Calculated properties

According to DFT-PBE, orthorhombic AsPTa₂ in Imm2 (+1.5% uniaxial strain along [010]) (remark: doubtful: the average over energy may be far from the value at the Fermi level itself, and can even change the other way) has a density of states within about 0.2 eV of the Fermi energy of 0.141 states/eV per atom.